{"formula": "KBe2BO3H2", "sg": "R32", "case": "same cell size and shape as KBe2BO3F2", "xc": "PBEsol", "hole effective mass (harmonic mean over directions) [m₀]": 1.988}
{"formula": "NbWPtCu", "sg": "Pmm2", "case": "at 8 GPa", "xc": "r²SCAN", "cell length a [Å]": 2.704, "unit-cell edge length b [Å]": 4.435, "c lattice constant [Å]": 4.867, "density [g/cm3]": 15.23, "nearest-neighbor distance averaged over all atoms [Å]": 2.700, "smallest first-neighbour distance of copper [Å]": 2.696}